Computed values

ordered Al0.25In0.25Ga0.5Sb (P-4m2, no. 115), 1/1 superlattice
functional: r2SCAN+D3(BJ)
remark: doubtful: the gap is so narrow that the bands may be inverted
hole mass (harmonic mean over directions): 0.046 m_e

MoTe2, sheet, two layers, turned 180°, Te over a hollow
functional: HSE06@PBE
calculated smallest direct gap: 1.488 eV